PuTlTeO6 in C2/m | DFT-r2SCAN | Pu-projected spin moment magnitude from a calculation with spin-orbit coupling: 2.51 μ_B
Ca2MnIr3Ga4 in P-4m2 | DFT-r2SCAN | Mn-projected spin moment magnitude from a calculation with spin-orbit coupling: 3.79 μ_B
Np3Tl4KO12 in Im-3m | DFT-r2SCAN | Np-projected spin moment magnitude from a calculation with spin-orbit coupling: 0.55 μ_B
Sn2Nb3Ti3 in R32 | DFT-r2SCAN | Ti-projected spin moment magnitude from a calculation with spin-orbit coupling: 0.34 μ_B | total spin magnetization with SOC: 1.69 μB per formula unit
PtNi6Sb in Fm-3m | DFT-r2SCAN | Ni-projected spin moment magnitude from a calculation with spin-orbit coupling: 0.63 μ_B | Pt-projected spin moment magnitude from a calculation with spin-orbit coupling: 0.28 μ_B | total spin magnetization with SOC: 3.78 μB per formula unit
Au2TiMg in Pmmm | DFT-r2SCAN | Ti-projected spin moment magnitude from a calculation with spin-orbit coupling: 0.75 μ_B | total spin magnetization with SOC: 0.95 μB per formula unit
SnNi5Mn2 in Pbam | DFT-r2SCAN | Mn-projected spin moment magnitude from a calculation with spin-orbit coupling: 3.65 μ_B | total spin magnetization with SOC: 10.35 μB per formula unit
Na2UI6 in R-3 | r2SCAN+rVV10 | U-projected spin moment magnitude from a calculation with spin-orbit coupling: 1.93 μ_B
SnPt3Rh in Cmcm | DFT-r2SCAN | Rh-projected spin moment magnitude from a calculation with spin-orbit coupling: 0.23 μ_B | total spin magnetization with SOC: 0.41 μB per formula unit
PuCr2K2S6 in C2/m | DFT-r2SCAN | Cr-projected spin moment magnitude from a calculation with spin-orbit coupling: 2.78 μ_B | Pu-projected spin moment magnitude from a calculation with spin-orbit coupling: 3.97 μ_B | total spin magnetization with SOC: 9.84 μB per formula unit
U2ClF6 in C2/m | r2SCAN+U | U-projected spin moment magnitude from a calculation with spin-orbit coupling: 2.02 μ_B | total spin magnetization with SOC: 4.78 μB per formula unit
W2AlCoO8 in P-1 | r2SCAN+U | Co-projected spin moment magnitude from a calculation with spin-orbit coupling: 2.52 μ_B
Np2Rb5Cl12 in P-1 | r2SCAN+U | Np-projected spin moment magnitude from a calculation with spin-orbit coupling: 3.16 μ_B | total spin magnetization with SOC: 6.74 μB per formula unit
RbCaNpCl6 in P-31c | r2SCAN+U | Np-projected spin moment magnitude from a calculation with spin-orbit coupling: 3.57 μ_B | total spin magnetization with SOC: 3.88 μB per formula unit
CuCaTl2Cl6 in P4/mmm | r2SCAN+rVV10 | Cu-projected spin moment magnitude from a calculation with spin-orbit coupling: 0.58 μ_B
AmLiFrO3 in Cmcm | DFT-r2SCAN | Am-projected spin moment magnitude from a calculation with spin-orbit coupling: 4.56 μ_B | total spin magnetization with SOC: 4.84 μB per formula unit